DFT results

| Crystal | Symmetry | Case | Method | Result |
|---|---|---|---|---|
| SnGeSi2O8 | C2, #5 | V_O^0 (site 2 of 4), simulation box of 24 atoms | HSE06@PBE | calculated max. energy gap near EF 4.822 eV; calculated highest occupied to lowest unoccupied eigenvalue gap 4.822 eV |
| NbPt2Si3 | Pmc21, #26 | Ta_Nb, site fraction 1/4 | optB88-vdW | density of states within about 0.4 eV of the Fermi energy 0.306 states/eV per atom |
| L11 silver antimony telluride(11-20) surface | - | 6.5 Å slab | revPBE+D3(BJ) | vacuum work function 4.53 eV |
| Ru2GaP | P21, #4 | - | DFT-PBEsol | heat of formation -0.46 eV/atom |